Simulation summary

- BN(110) (F-43m)/PbSe(110) (Fm-3m) interface: r²SCAN+rVV10 with HSE06 band edges valence band offset of BN with respect to PbSe -2.40 eV, conduction band offset of BN with respect to PbSe 3.08 eV
- 1L MoSi2N4 supported on ZrC(100): r²SCAN+rVV10 with HSE06 band edges (remark: this method failed a lab check: a barrier's change between two contacts, against spectra) φBn 0.154 eV, φBp 2.22 eV